Simulation summary

r2SCAN+rVV10 predicts that monolayer CuInP2S6 in the CuInP2S6-type structure (at -2% biaxial strain, relaxed from a polar start, dipole pointing up) (remark: not checked against measurements) has a shortest In-S distance (In with 6 neighbors) of 2.56 Å, a longest In-S distance (In with 6 neighbors) of 2.71 Å and a Cu-S distance (Cu with 3 neighbors) of 2.19 Å.

r2SCAN+rVV10 gives an α-In2Se3-type monolayer of In2S3 (at -1% biaxial strain, relaxed from a polar start, fourfold metal below and sixfold above) (remark: not checked against measurements; another form is lower than the polar one) a shortest In-S distance (In with 4 neighbors) of 2.38 Å, a longest In-S distance (In with 4 neighbors) of 2.50 Å, a shortest In-S distance (In with 6 neighbors) of 2.53 Å and a longest In-S distance (In with 6 neighbors) of 2.75 Å.